We ran the study of a defect (r2SCAN, against HSE06's band edges) on Al-site Pd in AlPSeZn in #160 and found that its defect's formation energy in mid-gap, under the growth that favours it is 2.62 eV.
We ran the study of a defect (r2SCAN+rVV10, against HSE06's band edges) on interstitial H in 3R-MoSe2 in R3m and found that its defect's formation energy in mid-gap, under the growth that favours it is 1.66 eV.
We ran the study of a defect (r2SCAN, against HSE06's band edges) on C at an interstitial site in protoenstatite (MgO₃Si) and found that its defect's formation energy in mid-gap, under the growth that favours it is 5.81 eV and its interstitial's formation energy in mid-gap, from its element is 5.81 eV.
We ran the study of a defect (r2SCAN+rVV10, against HSE06's band edges) on interstitial Mg in Ag2In2Se3S in C2 and found that its defect's formation energy in mid-gap, under the growth that favours it is 1.91 eV and its interstitial's formation energy in mid-gap, from its element is -0.99 eV.